Simulation summary

With r²SCAN+D3(BJ), we obtain for ScPdIn2 (space group C2/m) a density of states within about 0.2 eV of the Fermi level of 0.583 states/eV per atom.
Calculations on the point defect Sn_{Cr} (next to 2 Cr and 6 V) in Mn2Cr3V3 (space group Pmmm) (sublattice concentration 1/12) with BLYP (remark: doubtful: it includes the strain energy of another functional's geometry) yield a substitution energy of 2.1 eV.
Calculations on Pd4P (space group I41/a) with MACE-MPA-0 (machine-learned potential) yield an elastic constant C44 of 38.26 GPa, a Poisson's ratio (Hill average) of 0.386, a longitudinal speed of sound in a polycrystal of 4.378 km/s, a transverse speed of sound in a polycrystal of 1.889 km/s and an elastic Debye temperature of 256.5 K. Experiment gives Pd4P (amorphous) a Poisson's ratio of 0.416, a longitudinal speed of sound of 4.3 km/s (ultrasonic) and a transverse speed of sound of 1.63 km/s (ultrasonic).
With PBEsol+DMFT, we obtain for a (1 1 0) slab of Cu2Pt3Co (space group Pmm2) (film 4.3 angstroms in thickness) a theoretical band gap of 0.0 eV.
Calculations on Sc3Au2Zn4 (space group C2/m) with r²SCAN yield a volume of 18 Å³/atom.
With r²SCAN+SOC, we obtain for the point defect Sn_{Ga} in GaZnIr2 (space group Fm-3m) (sublattice concentration 1/8) (remark: doubtful) a density of states within about 0.4 eV of the Fermi level of 0.266 states/eV per atom.
Calculations on a (1 0 0) slab of SnInAu4Sb2 (space group I4/mmm) (film 5.6 angstroms in thickness) with GGA-PBEsol (remark: doubtful) yield a density of states within about 0.2 eV of the Fermi level of 0.567 states/eV per atom.
Calculations on the (110) surface of NaCoF3 (space group Cmcm) (5.7 Å film) with GGA-PBEsol yield a largest spin moment on one atom of 2.536 μB, a density of states within about 0.2 eV of the Fermi level of 0.886 states/eV per atom and a spin polarisation near the Fermi level of -100 %.
Calculations on Ga2Au3AgTi2 (space group P4mm) with MACE-MPA-0 (machine-learned potential) yield a bulk modulus of 100 GPa.
Calculations on the point defect Cd_{Mg} (site 4 of 7) in SnYMg14 (space group Amm2) (sublattice concentration 1/42) with OFR2 (remark: doubtful: it includes the strain energy of another functional's geometry) yield a substitution energy of -0.3 eV.
Calculations on GeSb2Se2Te2 (space group R-3m) with GGA-PBEsol (remark: without LO-TO splitting) yield a top optical phonon of 175 cm-1.
With HSE, we obtain for Ta2NbVO10 (space group Amm2) a lattice constant a of 7.004 Å, a lattice constant b of 7.041 Å and a lattice constant c of 9.217 Å.
Calculations on Pt2IrMo3 (space group P2/m) with BEEF-vdW (remark: doubtful: it includes the strain energy of another functional's geometry) yield an energy of formation of -0.3 eV/atom.
With r²SCAN, we obtain for the point defect Pb_{Nb} in fergusonite NbYO4 (space group C2/c) (sublattice concentration 1/4) a lattice constant a of 7.272 Å, a lattice constant b of 11.02 Å, a lattice constant c of 5.202 Å, a mean distance from the doped site to its 4 nearest neighbours of 2.078 Å and a change in volume per atom of 2.537 %.
Calculations on a (1 0 0) slab of Ga2Pd2Ba3 (space group Immm) (film 8.7 angstroms in thickness) with WC yield a work function of 1.9 eV.
With EAM (force field), we obtain for Co3TaTi2 (space group Imma) (remark: without LO-TO splitting) a top optical phonon of 297 cm-1.
With GGA-PBEsol, we obtain for Cr substituting for Mo in ScMoNi6 (space group Pmm2) (1 in 4) a density of states within about 0.4 eV of the Fermi level of 0.904 states/eV per atom, a spin polarisation near the Fermi level of 4.75 %, a net spin moment of the cell of 1.741 μB and a largest spin moment on one atom of 1.379 μB.
With LDA, we obtain for a (1 1 0) slab of ordered In0.5Al0.5As0.5Sb0.5 (space group Pmn21) (film 15.0 angstroms in thickness) a theoretical smallest direct gap of 0.852 eV.
With GGA-PBEsol, we obtain for Cu3Au-type PbPt3 a bulk modulus of 204 GPa.
With GGA-PBEsol, we obtain for the point defect Ru_{In} in InPd3 (space group Pm-3m) (sublattice concentration 1/8) a lattice constant a of 3.955 Å, a mean distance from the doped site to its 12 nearest neighbours of 2.743 Å and a change in volume per atom of -1.124 %.
With HSE, we obtain for Cd substituting for Mn (site 1 of 2) in Mn4CrSe8 (space group R-3m) (1 in 8) a net spin moment of the cell of 31 μB and a largest spin moment on one atom of 4.489 μB.
Calculations on the point defect Bi_{W} in W2B (space group I4/mcm) (sublattice concentration 1/16) with SevenNet-l3i5 (machine-learned potential) yield a substitution energy of 3.7 eV.
With r²SCAN, we obtain for the point defect Li_{i}× in ordered Cd0.6Zn0.4S0.6Se0.4 (space group Imm2) (30-atom supercell) a largest shift of a host atom of 0.173 Å.
With PET-OMat-S (machine-learned potential), we obtain for InCo3Sc2 (space group P63/mmc) a bulk modulus of 113 GPa.